[DFT-PBEsol] SiGe (No. 51): unit-cell parameter a = 3.927 angstrom, lattice constant b = 3.936 angstrom, unit cell dimension c = 5.547 angstrom, ρ_calc = 3.901 g/cm³, average distance from each atom to its closest neighbor = 2.388 angstrom, shortest distance between non-H atoms = 2.369 angstrom
[DFT-PBEsol] Hf3Ge2 (P4/mbm), neutral Hf interstitial, 40-atom cell: electronic DOS in a window of about ±0.4 eV centered on the Fermi energy = 0.518 states/eV per atom
[BLYP] FeTeS(010) surface (No. 14), 8.9 Å thick film (remark: doubtful: it includes the strain energy of another functional's geometry): surface energy per unit area = 0.11 J m-2
[DFT-PBEsol] RbOs₂O₆ (No. 141), Bi substitutional on Os, substituted fraction x = 1/8 (remark: doubtful): energy of substitution = 1.12 eV
[DFT-PBE] NbMo (Cmmm), (010) surface, 13.8 Å film: average distance from each atom to its closest neighbor = 2.750 angstrom, slab thickness between the outermost nuclei = 11.51 angstrom, shortest interatomic contact = 2.685 angstrom
[r2SCAN+rVV10] Hf2TiC3 (P2/m), Sc substituting for Hf (site 2 of 3), 25% Sc: electronic DOS in a window of about ±0.4 eV centered on the Fermi energy = 0.206 states/eV per atom
[vdW-DF-C09] ZrSSe (P3m1), sheet, 1 layer (remark: doubtful): E_vac − E_CBM = 5.13 eV
[DFT-PBEsol] Ag2CuSn (Pmn21), (100) surface, 6.9 Å film: average distance from each atom to its closest neighbor = 2.784 angstrom, slab thickness between the outermost nuclei = 4.981 angstrom, shortest interatomic contact = 2.727 angstrom